First-principles data

Q: What does optB88-vdW give for ordered Cd0.25Mg0.125Zn0.625Te (Cm, No. 8)?
A: The electron effective mass is 0.08 mₑ.

Task: estimate the r2SCAN+rVV10 result for a 2D sheet of Sb2S3 (P21/m, No. 11) (number of layers: 1).
Answer: electron effective mass 0.17 mₑ

Q: What does r²SCAN give for Sc2Si2O7 (P21/c, No. 14) (remark: doubtful)?
A: The electron effective mass is 3.38 mₑ.

Task: estimate the TPSS result for K2SBr3Cl3 (Fmm2, No. 42).
Answer: electron effective mass 0.50 mₑ

Task: estimate the vdW-DF3-opt2 result for LaSnSbO6 (P312).
Answer: electron effective mass 0.45 mₑ

Q: What does LDA give for PbInTlCaBr6 (R3, No. 146) (remark: doubtful)?
A: The electron effective mass is 1.13 mₑ.

Task: estimate the rev-vdW-DF2 result for ordered Rb0.8K0.2F (I4/m, No. 87).
Answer: electron effective mass 0.47 mₑ

Q: What does GGA-PBEsol give for Cd2ZnS2Te (Cm)?
A: The electron effective mass is 0.09 mₑ.

Q: What does r2SCAN+D3(BJ) give for a 2D sheet of Pt2HfS6 (R-3, No. 148) (2 ML)?
A: The electron effective mass is 0.88 mₑ.

Q: What does HSE06+D3(BJ) give for Ga6Te4SeS (Cm, No. 8)?
A: The electron effective mass is 0.31 mₑ.

Q: What does HSE06+D3 give for a 2D sheet of LaH2I (P-3m1, No. 164) (2 ML)?
A: The electron effective mass is 0.94 mₑ.

Task: estimate the GGA-PBEsol result for TiRb2Br4Cl2 (I4/mmm, No. 139) (remark: doubtful).
Answer: electron effective mass 1.62 mₑ

Q: What does r2SCAN+D3(BJ) give for ordered Al0.125In0.625Ga0.25Te0.5Se0.5 (Pm, No. 6)?
A: The electron effective mass is 0.12 mₑ.

Task: estimate the revTPSS result for AlNaSe2 (I-42d, No. 122).
Answer: electron effective mass 0.24 mₑ

Q: What does r²SCAN give for Bi2AuRb2Cs3 (R-3m, No. 166)?
A: The electron effective mass is 0.18 mₑ.

Q: What does r2SCAN+D3(BJ) give for BeMgC (F-43m, No. 216)?
A: The electron effective mass is 0.29 mₑ.

Task: estimate the r²SCAN result for Rh3InNa4Se8 (R-3m, No. 166).
Answer: electron effective mass 0.34 mₑ

Q: What does LDA give for ordered Na0.75Li0.25CN (Pm, No. 6) (remark: doubtful)?
A: The electron effective mass is 3.23 mₑ.

Q: What does r²SCAN give for BiScSr2O6 (R-3, No. 148)?
A: The electron effective mass is 0.62 mₑ.

Q: What does MS1 give for Ga2Al3P4As (Imm2) (remark: doubtful)?
A: The electron effective mass is 0.39 mₑ.

Task: estimate the GGA-PBEsol result for ordered Cd0.8Zn0.2S0.2Te0.5Se0.3 (C2, No. 5).
Answer: electron effective mass 0.06 mₑ

Q: What does GGA-PBEsol give for ZrLa2CaO6 (P21/c, No. 14)?
A: The electron effective mass is 1.88 mₑ.

Task: estimate the LDA result for Pb5CdS6 (C2/m) (remark: doubtful).
Answer: electron effective mass 0.20 mₑ

Q: What does r²SCAN give for SnZrHf4N8 (Amm2, No. 38)?
A: The electron effective mass is 0.43 mₑ.

Q: What does GGA-PBEsol give for ScAl3Se4Te2 (C2)?
A: The electron effective mass is 0.34 mₑ.

Task: estimate the revTPSS result for Sr2CaI6 (C2/m) (remark: doubtful).
Answer: electron effective mass 0.66 mₑ

Q: What does AK13 give for Hg3Mg6SeS5Te3 (P31m)?
A: The electron effective mass is 0.30 mₑ.

Task: estimate the r²SCAN result for Ga2Cd4AgCuSe8 (Pm, No. 6).
Answer: electron effective mass 0.09 mₑ

Q: What does rev-vdW-DF2 give for Hf2ZrSe5S (Cm, No. 8) (remark: doubtful)?
A: The electron effective mass is 0.46 mₑ.

Q: What does HSE06 give for ordered NaSe0.75S0.25 (P3m1, No. 156)?
A: The electron effective mass is 0.39 mₑ.

Task: estimate the LDA result for a sheet of BiTeCl (P63mc) (3 layers).
Answer: electron effective mass 0.27 mₑ

Q: What does LDA give for Sn2RbKO3 (R-3m, No. 166)?
A: The electron effective mass is 0.29 mₑ.